Calculated properties

1. Al5P3Sb2 in Cm: r2SCAN mean Al–neighbor distance (4 nearest neighbors) 2.494 Å
2. AlIn$_{5}$P$_{3}$As$_{3}$ in Cm, #8: PBE mean Al–neighbor distance (4 nearest neighbors) 2.446 Å, mean In–neighbor distance (4 nearest neighbors) 2.621 Å
3. InGaScAl3N6 in Cm: PBEsol mean Al–neighbor distance (4 nearest neighbors) 1.913 Å, mean Sc–neighbor distance (4 nearest neighbors) 2.081 Å
4. Al2InGaTe4 in I222: PBEsol mean Al–neighbor distance (4 nearest neighbors) 2.985 Å
5. ScAlB$_{2}$N$_{4}$ in Pm, #6: PBEsol mean Al–neighbor distance (4 nearest neighbors) 1.919 Å, mean Sc–neighbor distance (4 nearest neighbors) 2.037 Å
6. Ga2Al2AsSb3 in Cm: PBEsol mean Al–neighbor distance (4 nearest neighbors) 2.598 Å
7. Ga4ScAlN6 in Cm: PBE mean Al–neighbor distance (4 nearest neighbors) 1.923 Å, mean Sc–neighbor distance (4 nearest neighbors) 2.068 Å
8. Al$_{7}$GaP$_{2}$As$_{6}$ in Imm2, #44: PBEsol mean Al–neighbor distance (4 nearest neighbors) 2.436 Å